Calculated properties

Compound & Space group & System & Theory & Remark & Result \\
\hline
rhombohedral Hf₂CoCuGe₂ & R3m & - & GGA-PBEsol & - & a 4.118 Å; lattice parameter c 20.17 Å; density 10.51 g/cc; average nearest-neighbor distance 2.477 Å; smallest interatomic separation 2.414 Å \\
rosiaite-type PbSb₂O₆ & - & substitutional W on the Sb site, site fraction 1/12 & r²SCAN & doubtful & substitutional energy -1.7 eV \\